Q: What does r²SCAN+rVV10 give for a B3S3Cl3(11-22) slab (space group P6_3/m)?
A: The surface energy is 0.1 J/m².

Task: estimate the DFT-HSE06 result for BeCN2 (space group I4122).
Answer: calculated band gap 4.0 eV

Task: estimate the DFT-HSE06 result for Hf7TeO16 (space group Pc).
Answer: calculated band gap 4.5 eV

Task: estimate the HSEsol result for In4Cd7Ag4LiSe15I (space group P1).
Answer: energy of formation -0.6 eV per atom

Task: estimate the the study of adsorption in HSE06+D4 (starting from r²SCAN's structures) result for the (100) surface of LiCuZnGeS4 (space group I-4) (slab: large).
Answer: adsorption energy of CO by HSE06+D4 -0.85 eV

Q: What does r²SCAN+U give for rhodium tungsten oxide (Rh2W3O12) (space group R-3)?
A: The density is 5.42 g/cm³ and the energy above competing phases is 85 meV/atom.

Q: What does DD-RSH-CAM with spin-orbit coupling give for NaAcOTe (space group P4/nmm)?
A: The calculated band gap is 3.4 eV.

Q: What does r²SCAN+rVV10 give for PbBiCuO2Te (space group P4/nmm)?
A: The net moment is 0.0 μB per atom.

Q: What does DFT-r2SCAN give for a neutral O vacancy in Ca2MnPtSi2O10 (space group P2/c)?
A: The change of the net moment by a vacancy is 0.00 μB.

Task: estimate the DFT-r2SCAN result for lutetium iridium boride (LuIr4B4) (space group P4_2/nmc).
Answer: density 15.44 g/cm³, energy above competing phases 54 meV/atom, cohesive energy 6.92 eV/atom and states at Fermi level 0.37 per eV per atom

Q: What does DFT-r2SCAN give for WTa27CdSi8N40 (space group P3m1)?
A: The volume is 11 Å³ per atom.

Task: estimate the r²SCAN+rVV10 result for lanthanum palladium iodide (La4Pd2I3) (space group P-3m1).
Answer: net moment 0.0 μB per atom